According to r2SCAN, BiYCa2O6 (No. 146) (remark: without LO-TO splitting) has a highest optical phonon frequency at Γ of 642 1/cm.
According to r2SCAN, Sr2GdCu2NbO8 (I4/mcm) (remark: has imaginary modes; without LO-TO splitting) has a highest optical phonon frequency at Γ of 857 1/cm.